At the r2SCAN on r2SCAN+rVV10 geometries level, the reaction C=C + H2O → C(OH)-CH of one molecule with one C=C bond in amorphous hydrogenated carbon (a-C:H) containing 36 at.% hydrogen (C96H54 model) (at one 1.34 Å bond picked for a low transition state, with the attacked C bonded to 3 C, and the double bond's other C to 1 H and 2 C at angles of 116° and 128° to the bond) (remark: not checked against measurements; the glass is a bond-switching model) shows an encounter complex energy relative to the infinitely separated molecule and glass of -0.17 eV.
At the PBE0-D3(BJ) on r2SCAN+rVV10 geometries level, the reaction Hf-O + H2 → Hf-H + H-O of one molecule with one Hf-O bond in HfO2 in non-crystalline form (one representative scissile bond (2 Å), attacked Hf centre bound to 5 O, leaving-group O bound to 4 Hf at 102°, 108° and 123° to the scissile bond) (remark: not checked against measurements; a learned potential made the glass; other bonds change too; the search is unsure in glasses with a metal) shows an encounter complex energy relative to the infinitely separated molecule and glass of 1.13 eV.
According to r2SCAN on r2SCAN+rVV10 geometries, the reaction Si-O + HBr → Si-Br + H-O of one molecule with one Si-O bond in SiO2 in non-crystalline form (for one 1.62 Å Si–O bond selected for low product energy, attacked Si coordinated by 4 O, leaving O by 2 Si, Si–O–Si angle 143°) (remark: not checked against measurements; a learned potential made the glass) has an encounter complex energy relative to the infinitely separated molecule and glass of -0.01 eV.
At the PBE0-D3(BJ) on r2SCAN+rVV10 geometries level, the reaction As-As + H2O → As-OH + H-As of one molecule with one As-As bond in As2Se3 in non-crystalline form (at one 2.52 Å bond picked for a low transition state, with the attacked As bonded to 2 Se and 1 As, and the leaving As to 2 Se and 1 As at angles of 86° and 96° to the bond) (remark: not checked against measurements; a learned potential made the glass; includes a lasting rearrangement of the glass) shows an encounter complex energy relative to the infinitely separated molecule and glass of 0.63 eV.
According to r2SCAN+rVV10, the reaction P=O + HF → P(F)-OH of one molecule with one P=O bond in borophosphosilicate glass (Si28B6P4O75, B:P:Si = 3:2:14) (one typical 1.45 Å bond, attacked P center with r_P–O = 1.45/1.54/1.57/1.60 Å, O of P=O coordinated by 1 P) (remark: not checked against measurements; the glass is a bond-switching model) has an encounter complex energy relative to the infinitely separated molecule and glass of -0.29 eV.
According to r2SCAN on r2SCAN+rVV10 geometries, the reaction Si-O + H2 → Si-H + H-O of one molecule with one Si-O bond in amorphous organosilicate dielectric (SiCOH) averaging 0.67 methyl groups per silicon atom (simulated as Si27C18O45H54) (one typical bond, r = 1.64 Å, θ(Si–O–Si) = 134°, nearest neighbors of attacked Si: 3 O and 1 C, of leaving O: 2 Si) (remark: not checked against measurements; the glass is a bond-switching model) has an encounter complex energy relative to the infinitely separated molecule and glass of -0.01 eV.
According to PBE0-D3(BJ) on r2SCAN+rVV10 geometries, the reaction Si-OH + NH3 → Si-NH2 + H2O of one molecule with one Si-OH bond in amorphous Si36O75H6 cell representing SiO2 with one OH per six silicon atoms (breaking one 1.62 Å bond picked to give a low-energy product, where the target Si has 4 bonds to O and the outgoing O has 1 to H and 1 to Si, meeting at 114°) (remark: not checked against measurements; the glass is a bond-switching model; other bonds change too) has an encounter complex energy relative to the infinitely separated molecule and glass of -0.53 eV.
At the r2SCAN on r2SCAN+rVV10 geometries level, the reaction Si-O + NH3 → Si-NH2 + H-O of one molecule with one Si-O bond in amorphous SiO_x (x = 1.75) in a supercell of composition Si40O70 (attack on the Si of an SiO4 unit at one 1.63 Å bond chosen for a low saddle point, leaving O shared by 2 Si with a bridging angle of 137°) (remark: not checked against measurements; the glass is a bond-switching model) shows an encounter complex energy relative to the infinitely separated molecule and glass of -0.40 eV.
At the r2SCAN on r2SCAN+rVV10 geometries level, the reaction Al-O + H2O → Al-OH + H-O of one molecule with one Al-O bond in Zr2Al2O7 in non-crystalline form (single site picked for low TS energy, d(Al–O) = 1.81 Å, attacked Al coordination 5 O, leaving O coordination 1 Al + 2 Zr, angles to the bond at that O = 101°, 125°) (remark: not checked against measurements; a learned potential made the glass; other bonds change too; the search is unsure in glasses with a metal) shows an encounter complex energy relative to the infinitely separated molecule and glass of 0.29 eV.
At the PBE0-D3(BJ) on r2SCAN+rVV10 geometries level, the reaction Si-CH3 + H2 → Si-H + CH4 of one molecule with one Si-CH3 bond in amorphous organosilicate dielectric (SiCOH) averaging 0.33 methyl groups per silicon atom (simulated as Si30C10O55H30) (one typical bond, r = 1.83 Å, θ(Si–C–X) = 110°/111°/112°, nearest neighbors of attacked Si: 3 O and 1 C, of leaving C: 3 H and 1 Si) (remark: not checked against measurements; the glass is a bond-switching model) shows an encounter complex energy relative to the infinitely separated molecule and glass of -0.03 eV.
At the rev-vdW-DF2 on r2SCAN+rVV10 geometries level, the reaction P-O + H2O → P-OH + H-O of one molecule with one P-O bond in P-doped silica glass (PSG, atomic P/Si = 1/8, Si32P4O74 supercell) (at one 1.58 Å bond picked for a low transition state and for a low product, with the attacked P bonded to 4 O, and the leaving O to 1 P and 1 Si at an angle of 147° to the bond) (remark: not checked against measurements; the glass is a bond-switching model) shows an encounter complex energy relative to the infinitely separated molecule and glass of -0.38 eV.
According to r2SCAN on r2SCAN+rVV10 geometries, the reaction Ge-O + H2O → Ge-OH + H-O of one molecule with one Ge-O bond in amorphous GeO2 (at one 1.75 Å bond picked for a low transition state, with the attacked Ge bonded to 4 O, and the leaving O to 2 Ge at an angle of 126° to the bond) (remark: not checked against measurements; a learned potential made the glass) has an encounter complex energy relative to the infinitely separated molecule and glass of -0.60 eV.
At the r2SCAN on r2SCAN+rVV10 geometries level, the reaction Si-C + H2 → Si-H + H-C of one molecule with one Si-C bond in amorphous Si36N22C28H54 (SiCN:H, [H] = 39 at.%) (a single 1.92 Å bond, picked for its low TS energy, between the attacked Si (bound to 2 N, 2 C) and the leaving C (bound to 1 H, 3 Si, angles to the bond 93°, 102°, 146°)) (remark: not checked against measurements; the glass is a bond-switching model) shows an encounter complex energy relative to the infinitely separated molecule and glass of -0.03 eV.
According to PBE0-D3(BJ) on r2SCAN+rVV10 geometries, the reaction La-O + NH3 → La-NH2 + H-O of one molecule with one La-O bond in amorphous LaAlO3 (at one 2.28 Å bond picked for a low transition state, with the attacked La bonded to 6 O, and the leaving O to 3 La at angles of 103° and 114° to the bond) (remark: not checked against measurements; a learned potential made the glass; other bonds change too; the search is unsure in glasses with a metal) has an encounter complex energy relative to the infinitely separated molecule and glass of -1.00 eV.
According to rev-vdW-DF2 on r2SCAN+rVV10 geometries, the reaction Si-O + H2O → Si-OH + H-O of one molecule with one Si-O bond in amorphous Si4O5N2 (at one 1.62 Å bond picked as typical, with the attacked Si bonded to 3 O and 1 N, and the leaving O to 2 Si at an angle of 124° to the bond) (remark: not checked against measurements; a learned potential made the glass) has an encounter complex energy relative to the infinitely separated molecule and glass of -0.46 eV.
According to PBE0-D3(BJ) on r2SCAN+rVV10 geometries, the reaction Si-C + H2 → Si-H + H-C of one molecule with one Si-C bond in non-crystalline SiC hydrogenated to 42 at.% H (cell formula Si40C44H60) (at a representative 1.88 Å Si–C bond, with the attacked Si coordinated by 4 C, and the leaving C by 2 H and 2 Si at 107°, 108° and 111° to that bond) (remark: not checked against measurements; the glass is a bond-switching model) has an encounter complex energy relative to the infinitely separated molecule and glass of -0.13 eV.
According to r2SCAN+rVV10, the reaction Na-O + H2O → Na-OH + H-O of one molecule with one Na-O bond in Na2Si2O5 in non-crystalline form (at a representative 2.2 Å Na–O bond, with the attacked Na coordinated by 6 O, and the leaving O by 1 Si and 3 Na at 93°, 103° and 124° to that bond) (remark: not checked against measurements; a learned potential made the glass; other bonds change too; the search is unsure in glasses with a metal) has an encounter complex energy relative to the infinitely separated molecule and glass of -0.91 eV.
At the r2SCAN on r2SCAN+rVV10 geometries level, the reaction Si-O + H2 → Si-H + H-O of one molecule with one Si-O bond in carbon-bridged OSG (SiCOH) with bridging CH2:O = 1:3 (model Si32C16O48H32) (one typical bond, r = 1.62 Å, θ(Si–O–Si) = 138°, nearest neighbors of attacked Si: 3 O and 1 C, of leaving O: 2 Si) (remark: not checked against measurements; the glass is a bond-switching model) shows an encounter complex energy relative to the infinitely separated molecule and glass of 0.07 eV.
At the PBE0-D3(BJ) on r2SCAN+rVV10 geometries level, the reaction Si-N + HF → Si-F + H-N of one molecule with one Si-N bond in amorphous SiN:H containing 20 at.% hydrogen (modeled as Si44N62H26) (for one representative 1.76 Å Si–N bond, attacked Si coordinated by 4 N, leaving N by 3 Si, at 120° and 122° to the breaking bond) (remark: not checked against measurements; the glass is a bond-switching model) shows an encounter complex energy relative to the infinitely separated molecule and glass of -0.30 eV.
At the r2SCAN on r2SCAN+rVV10 geometries level, the reaction Al-O + HBr → Al-Br + H-O of one molecule with one Al-O bond in amorphous Al2O3 (at one 1.74 Å bond picked as typical, with the attacked Al bonded to 4 O, and the leaving O to 3 Al at angles of 114° and 116° to the bond) (remark: not checked against measurements; a learned potential made the glass; other bonds change too; the search is unsure in glasses with a metal) shows an encounter complex energy relative to the infinitely separated molecule and glass of 2.07 eV.
At the r2SCAN+rVV10 level, the reaction Si-O + H2O → Si-OH + H-O of one molecule with one Si-O bond in fluorinated silica glass (SiOF) at 7 at.% F (simulated as Si36F8O68) (for one 1.62 Å bond between the attacked Si (bound to 1 F, 3 O) and the leaving O (bound to 2 Si, bond angle 135°), selected for a low-energy transition state) (remark: not checked against measurements; the glass is a bond-switching model) shows an encounter complex energy relative to the infinitely separated molecule and glass of -0.43 eV.
At the r2SCAN+rVV10 level, the reaction Si-O + H2 → Si-H + H-O of one molecule with one Si-O bond in hydrogen-free a-SiOC containing 9 at.% carbon (Si42C10O64 cell) (for one 1.7 Å Si–O bond selected for low transition-state energy, attacked Si coordinated by 3 O and 1 C, leaving O by 2 Si, Si–O–Si angle 125°) (remark: not checked against measurements; the glass is a bond-switching model) shows an encounter complex energy relative to the infinitely separated molecule and glass of -0.12 eV.
According to rev-vdW-DF2 on r2SCAN+rVV10 geometries, the reaction Si-N + H2O → Si-OH + H-N of one molecule with one Si-N bond in Hf2Si2O5N2 in non-crystalline form (at one 1.78 Å bond picked for a low transition state and for a low product, with the attacked Si bonded to 3 O and 1 N, and the leaving N to 3 Si at angles of 116° and 120° to the bond) (remark: not checked against measurements; a learned potential made the glass; the search is unsure in glasses with a metal) has an encounter complex energy relative to the infinitely separated molecule and glass of -0.25 eV.
According to r2SCAN+rVV10, the reaction Si-N + HF → Si-F + H-N of one molecule with one Si-N bond in SiN:H (Si-rich, amorphous, H content 13 at.%, model Si52N56H16) (one representative bond, length 1.75 Å, reacting Si center with 1 H and 3 N neighbors, departing N with 3 Si at 108° and 125° relative to the bond) (remark: not checked against measurements; the glass is a bond-switching model) has an encounter complex energy relative to the infinitely separated molecule and glass of -0.53 eV.
At the rev-vdW-DF2 on r2SCAN+rVV10 geometries level, the reaction Ti-O + H2O → Ti-OH + H-O of one molecule with one Ti-O bond in TiSi2O6 in non-crystalline form (single typical site, bond length 1.81 Å, target Ti coordination: 4 O, leaving O coordination: 1 Si and 1 Ti, angle to the bond at O: 155°) (remark: not checked against measurements; a learned potential made the glass; other bonds change too; the search is unsure in glasses with a metal) shows an encounter complex energy relative to the infinitely separated molecule and glass of -0.41 eV.
According to PBE0-D3(BJ) on r2SCAN+rVV10 geometries, the reaction Si-O + HF → Si-F + H-O of one molecule with one Si-O bond in amorphous SiO_x (x = 1.5) in a supercell of composition Si44O66 (at one 1.65 Å bond picked for a low product, with the attacked Si bonded to 2 O and 2 Si, and the leaving O to 2 Si at an angle of 153° to the bond) (remark: not checked against measurements; the glass is a bond-switching model) has an encounter complex energy relative to the infinitely separated molecule and glass of -0.34 eV.
According to PBE0-D3(BJ) on r2SCAN+rVV10 geometries, the reaction Ta-O + H2O → Ta-OH + H-O of one molecule with one Ta-O bond in Ta2O5 in non-crystalline form (for one representative 2.05 Å Ta–O bond, attacked Ta coordinated by 6 O, leaving O by 3 Ta, at 108° and 124° to the breaking bond) (remark: not checked against measurements; a learned potential made the glass; other bonds change too; the search is unsure in glasses with a metal) has an encounter complex energy relative to the infinitely separated molecule and glass of 0.34 eV.
According to PBE0-D3(BJ) on r2SCAN+rVV10 geometries, the reaction Si-N + HF → Si-F + H-N of one molecule with one Si-N bond in amorphous Si46N32C26H28 (SiCN:H, [H] = 21 at.%) (at one 1.79 Å Si–N bond selected for a low-energy product, attacked Si coordinated by 1 H and 3 N, leaving N by 3 Si at 89° and 120° to that bond) (remark: not checked against measurements; the glass is a bond-switching model; this glass's gap and easiest reactions may be those of defects) has an encounter complex energy relative to the infinitely separated molecule and glass of -0.60 eV.
At the rev-vdW-DF2 on r2SCAN+rVV10 geometries level, the reaction Si-C + HF → Si-F + H-C of one molecule with one Si-C bond in H-containing amorphous SiOCN (11 at.% H, simulated as Si40O40N18C10H14) (at one 1.98 Å bond picked for a low transition state, with the attacked Si bonded to 2 O, 1 N and 1 C, and the leaving C to 2 H and 2 Si at angles of 97°, 109° and 140° to the bond) (remark: not checked against measurements; the glass is a bond-switching model) shows an encounter complex energy relative to the infinitely separated molecule and glass of -0.54 eV.
According to r2SCAN on r2SCAN+rVV10 geometries, the reaction In-O + H2O → In-OH + H-O of one molecule with one In-O bond in InGaZnO4 in non-crystalline form (one representative scissile bond (2.19 Å), attacked In centre bound to 6 O, leaving-group O bound to 4 In at 108°, 112° and 139° to the scissile bond) (remark: not checked against measurements; a learned potential made the glass; other bonds change too; the search is unsure in glasses with a metal) has an encounter complex energy relative to the infinitely separated molecule and glass of 0.43 eV.
At the r2SCAN on r2SCAN+rVV10 geometries level, the reaction Si-Si + HF → Si-F + H-Si of one molecule with one Si-Si bond in a-Si:H (10% H, H12Si108 cell) (one typical site, d(Si–Si) = 2.36 Å, attacked Si bound to 4 Si, leaving Si to 4 Si, ∠(attacked–leaving–neighbor) = 88°, 102°, 111°) (remark: not checked against measurements; a learned potential made the glass; some cells of the glass have a lower form) shows an encounter complex energy relative to the infinitely separated molecule and glass of 0.75 eV.
At the r2SCAN+rVV10 level, the reaction Si-O + H2O → Si-OH + H-O of one molecule with one Si-O bond in CaMgSi2O6 in non-crystalline form (single reaction site chosen for low E_product, 1.91 Å bond, first shell of attacked Si: 5 O, of leaving O: 2 Si and 1 Mg, θ at O = 93° and 138° relative to the bond) (remark: not checked against measurements; a learned potential made the glass; other bonds change too; the search is unsure in glasses with a metal) shows an encounter complex energy relative to the infinitely separated molecule and glass of -0.67 eV.